| crystal | symmetry | system | method | remark | result |
|---|---|---|---|---|---|
| elementary step Al(CH3)3I* → Al(CH3)3* + I* on the Al-terminated (110) surface of γ-TiAl | - | - | harmonic transition-state theory on optB88-vdW//rev-vdW-DF2 | the same calculation in rev-vdW-DF2 missed its lab check on barriers; only an estimate, as no saddle converged | lg(k_fwd/s⁻¹) at 200 °C 11.2; lg(k_fwd/s⁻¹) at 300 °C 11.7; lg(k_fwd/s⁻¹) at 400 °C 12.0; log10(k_rev/s⁻¹) at 300 °C, per site at unit coverages 10.2 |
| gas-phase reaction SiI3CH2CHCH2 → SiI2CHCHCH2 + HI | - | - | PBE0-D3(BJ) | - | magnitude of the imaginary vibrational wavenumber at the saddle point 552 cm-1; r(C···H) of the scissile bond in the transition structure 1.467 Å; r(Si···I) of the scissile bond in the transition structure 4.045 Å; I-H bond length in the transition state (forming bond) 1.842 Å |
| clean ruthenium (0001) surface | - | reaction Ru(EtCp)2 → C14H17Ru* + H* (by C-H scission; Ru(EtCp)2 = bis(ethylcyclopentadienyl)ruthenium) at a full inhibitor layer of trichloro(propyl)silane (bound by Si(nPr)Cl3 → SiC3H7Cl* + 2 Cl*; 1.3 per nm²), lateral cell area: 1.57 nm² | r2SCAN+rVV10 | not checked against measurements; the inhibitors move aside, over an unknown barrier | adsorbed-product state energy with respect to the isolated reactants -2.51 eV |
| gas-phase reaction Ru(cymene) + Si(OH)(NH2)3 → RuH(OSi(NH2)3)(cymene) | - | second reactant: a molecular model of a silanol on nitride; surface modeled: silicon nitride; cymene: p-cymene | ωB97X-D3(BJ) | - | partial charge on the product's ruthenium atom (Hirshfeld scheme) 0.39 e |
| bare Al0.5Ga0.5As(110) surface | - | reaction Ga(CH3)3(g) → Ga(CH3)2* + CH3* (dissociative adsorption; Ga(CH3)2 goes to the As atom and CH3 to the Ga atom) at two bonded surface atoms (bare Ga and bare As), 1.36 nm² slab cell | r2SCAN+rVV10 | not checked against measurements; one random arrangement of the alloy | overall reaction energy, from the separated reactants to the product -1.40 eV |
| the aqueous cleavage of the Si-Si bond of SiH2(OH)-SiH(SiH3)2 (a cluster model of silicon) by OH⁻ | - | 3 further explicit waters, etchant at 1 mol/L, direct path with no adduct | ωB97M-V/C-PCM//B3LYP-D4 | this method missed its lab check; the change with temperature is unreliable | log10(k_Eyring/s⁻¹) per bond at 80 °C with 1 mol/L etchant 2.5 |
| amorphous SiOCN with 11 at.% H (Si40O40N18C10H14 model) | - | reaction Si-O + H2 → Si-H + H-O of one molecule with one Si-O bond, at one 1.68 Å bond picked for a low transition state, with the attacked Si bonded to 2 O, 1 N and 1 C, and the leaving O to 2 Si at an angle of 153° to the bond | r2SCAN on r2SCAN+rVV10 geometries | not checked against measurements; the glass is a bond-switching model | ΔE(free molecule + empty glass → pre-reaction complex) -0.03 eV |
| tantalum disilicide | P6_222, hexagonal | free-standing [2-1-10] nanowire (d = 0.48 nm), 6-atom Ta2Si4 repeat unit | r²SCAN | this method missed its lab check on elements' work functions; partly reconstructed from the ideal cut; counted from a Fermi level inside its gap | work function 4.34 eV |